First-principles data

palladium sulfide (P6₃/mmc) by DFT (PBEsol) (remark: doubtful: the cell is unstable against strain in DFT) -> Young's modulus (Hill average) 22.26 GPa, Poisson's ratio (Hill average) 0.475
CoIrMnV (Pmmm) by DFT (PBEsol) -> Young's modulus (Hill average) 375.4 GPa, Poisson's ratio (Hill average) 0.262, longitudinal speed of sound in a polycrystal 6.083 km/s, transverse speed of sound in a polycrystal 3.455 km/s, elastic Debye temperature 501.0 K
GaMnNb (P6₃/mmc) by DFT (PBEsol) -> Young's modulus (Hill average) 181.2 GPa, elastic constant C11 282.4 GPa, elastic constant C12 123.8 GPa, elastic constant C13 82.59 GPa, elastic constant C33 245.0 GPa, elastic constant C44 52.54 GPa
PtIrMnTi (Pmmm) by DFT (PBEsol) -> Young's modulus (Hill average) 311.3 GPa, Poisson's ratio (Hill average) 0.264, longitudinal speed of sound in a polycrystal 5.108 km/s, transverse speed of sound in a polycrystal 2.894 km/s, elastic Debye temperature 399.1 K
Sc4CoCu3 (P4/mmm) by DFT (PBEsol) -> Young's modulus (Hill average) 117.2 GPa, elastic constant C11 155.0 GPa, elastic constant C12 75.94 GPa, elastic constant C13 80.56 GPa, elastic constant C33 149.4 GPa, elastic constant C44 50.35 GPa
Ni₄VHf₃ (P4/mmm) by DFT (PBEsol) -> Young's modulus (Hill average) 108.2 GPa, elastic constant C11 194.5 GPa, elastic constant C12 156.4 GPa, elastic constant C13 147.3 GPa, elastic constant C33 223.2 GPa, elastic constant C44 49.34 GPa
MnAu2Ga (Fm-3m), on the lattice of MnRh2Ga by DFT (r2SCAN) (remark: doubtful) -> Young's modulus (Hill average) 108.8 GPa, elastic constant C11 295.3 GPa